{"formula": "tin(IV) nitride", "sg": "I-43d, #220", "xc": "GGA-PBE", "G_VRH [GPa]": 43.65, "E_Hill [GPa]": 111.0, "second-order elastic constant C11 [GPa]": 107.1, "second-order elastic constant C12 [GPa]": 67.89, "second-order elastic constant C44 [GPa]": 73.93, "experiment": "Sn3N4 (γ, spinel, Fd-3m): shear modulus = 64 GPa (nanoindentation)"}